{"compound": "GeSe (100) (Pnma) with a BaZnF4 (110) (Cmc21) overlayer", "method": "r2SCAN+rVV10 with HSE06 band edges", "valence band step from GeSe to BaZnF4 [eV]": -3.67, "conduction band step from GeSe to BaZnF4 [eV]": 2.16}
{"compound": "Fm-3m GeTe(100) on R-3m SrNiF6(11-20)", "method": "r2SCAN+rVV10", "ideal work of separation [J/m²]": 1.21, "minimum atom–atom distance between film and substrate [Å]": 1.81, "interface dipole potential step ΔV [eV]": -2.83}
{"compound": "Al (100)/ML MoSe2", "method": "r2SCAN+rVV10", "unrelaxed interfacial cleavage energy [J/m²]": 0.427, "sheet-to-surface distance [Å]": 3.11, "work function Φ of the contact [eV]": 4.39, "ΔE_vac on adding the sheet [eV]": 0.113}
{"compound": "CaCd2Sb2 (0001) (P-3m1) on BaTiO3 (100) (P4mm)", "method": "r2SCAN+rVV10", "ideal work of separation [J/m²]": 0.855, "minimum atom–atom distance between film and substrate [Å]": 2.37, "interface dipole potential step ΔV [eV]": 0.125}
{"compound": "CoSi2 (110) (Fm-3m) on LuTaO4 (010) (P2/c)", "method": "r2SCAN+rVV10", "minimum atom–atom distance between film and substrate [Å]": 1.78, "interface dipole potential step ΔV [eV]": 1.09}
{"compound": "I-4 Ni3P(110) on R-3m GeSb2Te4(0001)", "method": "r2SCAN+rVV10", "remark": "this method failed a lab check: work of separation", "ideal work of separation [J/m²]": 0.945}
{"compound": "PbTiO3 (100) (P4mm) with a Si3Ge (210) (P-4m2) [diamond structure (310)] overlayer", "method": "r2SCAN+rVV10 with HSE06 band edges", "valence band step from PbTiO3 to Si3Ge [eV]": 2.33, "conduction band step from PbTiO3 to Si3Ge [eV]": 0.293}
{"compound": "CF/arsenene bilayer", "method": "HSE06 with r2SCAN's spin-orbit shift", "theoretical E_g(arsenene) [eV]": 2.12, "theoretical E_g(CF) [eV]": 4.91}
{"compound": "cubic Np4Ru7Sb6", "space_group": "Im-3m, no. 229", "method": "r2SCAN", "minimal coincident interface area with diamond(001) within 2% mismatch [Å²]": 95}
{"compound": "R-3m KLuS2(10-14) on I-42d CuAlSe2(110)", "method": "r2SCAN+rVV10", "ideal work of separation [J/m²]": 0.616, "minimum atom–atom distance between film and substrate [Å]": 2.27, "interface dipole potential step ΔV [eV]": -1.35}
{"compound": "AlSb (110) (F-43m) with an Al2O3 (100) (C2/m) overlayer", "method": "r2SCAN+rVV10 with HSE06 band edges", "valence band step from AlSb to Al2O3 [eV]": -2.81, "conduction band step from AlSb to Al2O3 [eV]": 2.27}
{"compound": "NaErS2 (10-14) (R-3m) on Ga2AsP (100) (P-4m2) [zincblende (110)], fit 2", "method": "r2SCAN+rVV10", "ideal work of separation [J/m²]": 0.748, "minimum atom–atom distance between film and substrate [Å]": 2.48, "interface dipole potential step ΔV [eV]": -1.54}
{"compound": "Sc4SbTe4", "space_group": "C2/m", "method": "r2SCAN+rVV10", "formation energy from the elements [eV atom⁻¹]": -1.4}
{"compound": "PbBi2Te4/BiOI bilayer", "method": "HSE06 with r2SCAN's spin-orbit shift", "theoretical E_g(BiOI) [eV]": 2.01}
{"compound": "Fm-3m CoSi2(111) on Pm-3m LaMg(111)", "method": "r2SCAN+rVV10", "ideal work of separation [J/m²]": 3.08, "minimum atom–atom distance between film and substrate [Å]": 2.59, "work function difference (CoSi2 minus LaMg) [eV]": 2.74}
{"compound": "SrF2 (111) (Fm-3m) on RbSmO2 (0001) (R-3m)", "method": "r2SCAN+rVV10", "ideal work of separation [J/m²]": 0.133, "minimum atom–atom distance between film and substrate [Å]": 3.06, "interface dipole potential step ΔV [eV]": 0.129}
{"compound": "Cu2O (110) (Pn-3m) on NaBr (110) (Fm-3m)", "method": "r2SCAN+rVV10", "ideal work of separation [J/m²]": 1.14, "minimum atom–atom distance between film and substrate [Å]": 2.26, "interface dipole potential step ΔV [eV]": 0.987}
{"compound": "film of Ir3Pt on a-SiO2", "method": "r2SCAN with HSE06 band edges", "remark": "a learned potential made the glass; doubtful", "hole injection barrier [eV]": 4.10}
{"compound": "SnS2/BiOI bilayer", "method": "r2SCAN+rVV10 with HSE06 band edges", "conduction band step from BiOI to SnS2 [eV]": -0.137}
{"compound": "TaN (100) (Fm-3m) on Ti2AlC (0001) (P63/mmc)", "method": "r2SCAN+rVV10", "ideal work of separation [J/m²]": 4.58, "minimum atom–atom distance between film and substrate [Å]": 2.01, "work function difference (TaN minus Ti2AlC) [eV]": -1.74}
{"compound": "RuAl (110)/orthorhombic perovskite-structured CaZrO3 (001) interface", "method": "r2SCAN+rVV10 with HSE06 band edges", "electron injection barrier [eV]": 2.01}
{"compound": "YSi2 (001) (I41/amd) on Fe (100) (Im-3m)", "method": "r2SCAN+rVV10", "ideal work of separation [J/m²]": 4.10, "minimum atom–atom distance between film and substrate [Å]": 2.36, "work function difference (YSi2 minus Fe) [eV]": 0.758}
{"compound": "IrO2 (100) (P42/mnm) on SiC (110) (F-43m)", "method": "r2SCAN+rVV10", "minimum atom–atom distance between film and substrate [Å]": 1.67, "interface dipole potential step ΔV [eV]": 0.291}
{"compound": "La2Hf2O7 pyrochlore(111) surface", "method": "r2SCAN", "remark": "may be polar", "surface formation energy [J/m²]": 1.6}
{"compound": "TaMoN (001) (P4/nmm)/ZrO2 (100) (P42/nmc), fit 2", "method": "r2SCAN+rVV10 with HSE06 band edges", "remark": "this method failed a lab check: a barrier's change between two metals on one substrate", "electron injection barrier [eV]": 1.05, "hole injection barrier [eV]": 4.65}
{"compound": "La2O3 (110) (Ia-3) on AgCl (110) (Fm-3m)", "method": "r2SCAN+rVV10", "ideal work of separation [J/m²]": 1.11, "minimum atom–atom distance between film and substrate [Å]": 2.16, "interface dipole potential step ΔV [eV]": -2.92}
{"compound": "Ni (111)/Si-terminated X1 oxyorthosilicate-structured La2SiO5 (010) interface", "method": "r2SCAN+rVV10", "separation between the metal and substrate slabs [Å]": 1.90}
{"compound": "In0.25Ga0.75As0.25Sb0.75/In0.0625Ga0.9375Sb on GaSb(001)", "method": "HSE06 + SOC", "conduction band step from In0.25Ga0.75As0.25Sb0.75 to In0.0625Ga0.9375Sb [eV]": 0.265, "valence band step from In0.0625Ga0.9375Sb to In0.25Ga0.75As0.25Sb0.75 [eV]": -0.0885, "theoretical E_g(In0.25Ga0.75As0.25Sb0.75) [eV]": 0.323, "theoretical E_g(In0.0625Ga0.9375Sb) [eV]": 0.499}
{"compound": "C (110) (Fd-3m) on CdCN2 (01-12) (R-3m), fit 2", "method": "r2SCAN+rVV10", "minimum atom–atom distance between film and substrate [Å]": 1.48}
{"compound": "La2SiO5 (100) (P21/c) with a Rb2Te (111) (Fm-3m) overlayer", "method": "r2SCAN+rVV10 with HSE06 band edges", "valence band step from La2SiO5 to Rb2Te [eV]": 1.75, "conduction band step from La2SiO5 to Rb2Te [eV]": -1.97}
{"compound": "AgGaS2 (101) (I-42d) on InAs (110) (F-43m)", "method": "r2SCAN+rVV10", "ideal work of separation [J/m²]": 0.750, "minimum atom–atom distance between film and substrate [Å]": 2.46, "interface dipole potential step ΔV [eV]": 0.429}
{"compound": "rhombohedral Mn3FeSi4", "space_group": "R3, no. 146", "method": "r2SCAN", "rigidity modulus [GPa]": 113, "elastic modulus [GPa]": 282}